First-principles data

ZnNiPd2 (No. 225), Au(Pd), substitution level 1/16 by optB86b-vdW → density of states within about 0.4 eV of the Fermi level 1.255 states/eV per atom, spin polarisation near the Fermi level -34.44 %, net spin moment of the cell 3.328 μB, largest spin moment on one atom 0.381 μB
AlRu2BiO6 (No. 146), Ge(Al), substitution level 1/4 by MS0 → density of states within about 0.4 eV of the Fermi level 0.318 states/eV per atom, spin polarisation near the Fermi level -66.08 %, net spin moment of the cell 7 μB, largest spin moment on one atom 1.066 μB